DFT results

Crystal  Symmetry  System  Theory  Calculated width of the largest electronic gap close to E$_{F}$ [eV]  Calculated highest occupied to lowest unoccupied eigenvalue gap [eV]
Al$_{6}$Ge$_{5}$  #167  point defect Si$_{\mathrm{Al}}$, 1 out of 24  DFT-HSE06  0.584  0.000